Computed values

An O atom (bonded to 2 In and 1 Ga; 2.62 Å from the defect) at an O vacancy holding one H (charge -1; as H on metal; the missing O was bonded to 1 In and 3 Ga; nearest metals Ga at 2.0 Å, Ga at 2.2 Å, Ga at 2.5 Å, In at 2.5 Å and In at 2.9 Å) in amorphous InGaZnO4 was studied in r²SCAN (remark: such values missed their lab check; a learned potential made the glass; metals trap two of the electrons, and in HSE06 such forms are almost never as stable as charge +1), where its quadrupole coupling C_Q of ¹⁷O equals 6.04 MHz and its field-gradient asymmetry η equals 0.46.